[r2SCAN+rVV10] AsTeO4Br in P-1: average volume per atom = 17.2 Å^3/atom
[r2SCAN+rVV10] Nb3As4 in C2/m: average volume per atom = 17.6 Å^3/atom
[r²SCAN] orthorhombic Mn3TeS2 in Ibam: average volume per atom = 23.1 Å^3/atom
[r²SCAN] tetragonal scandium zirconium nitride (ScZrN) in I-4m2: average volume per atom = 16.2 Å^3/atom